First-principles data

According to HISS, interstitial hydrogen near the interface between Si$_4$O$_5$N$_2$ and Si(001) (2.5 Å into Si, measured from interface 2, 2 Si bonds (q = +1), 1 Si bonds (q = -1)) (remark: one site in one model; a metastable level in HSE06; its depth differs with its charge; the same calculation in HSE06 missed its lab check) has a +1/0 CTL with respect to the VBM of Si of 1.03 eV and a 0/-1 CTL with respect to the VBM of Si of 0.95 eV.

According to DFT-HSE06, a near-interface Si dangling bond with three Si back-bonds at SiO$_2$/Si(001) (0.8 Å deep in Si, measured from interface 2) (remark: one site in one model; this method failed its lab check) has a 0/-1 CTL with respect to the VBM of Si of 0.82 eV.

At the DFT-HSE06 level, a Si dangling bond (backed by three Si) near the interface of HfO2/SiO2 on Si(001) (0.7 Å into the Si from interface 4, the lower (001) face of Si against SiO2) (remark: one site in one model; this method failed its lab check) shows a 0/-1 CTL with respect to the VBM of Si of 0.78 eV, a (0/-1) charge transition level below the CBM of Si of 0.35 eV, a (0/-1) charge transition level above the VBM of amorphous HfO$_2$ of 4.00 eV, a (0/-1) charge transition level below the CBM of amorphous HfO$_2$ of 1.56 eV, a (0/-1) charge transition level above the VBM of amorphous SiO$_2$ of 4.55 eV and a (0/-1) charge transition level below the CBM of amorphous SiO$_2$ of 2.92 eV.

At the DFT-HSE06 level, a silicon vacancy (V_Si) in the vicinity of the Si(001)-HfO$_2$ interface (4-fold Si-coordinated site in Si, 3.1 Å away from interface 1, where the upper Si(001) face meets HfO$_2$) (remark: one site in one model; one charge is only metastable; includes a wider rearrangement of the stack; this method missed its lab check) shows a 0/-1 CTL with respect to the VBM of Si of 1.23 eV, a (0/-1) charge transition level below the CBM of Si of -0.10 eV, a (0/-1) charge transition level above the VBM of amorphous HfO$_2$ of 3.44 eV and a (0/-1) charge transition level below the CBM of amorphous HfO$_2$ of 2.12 eV.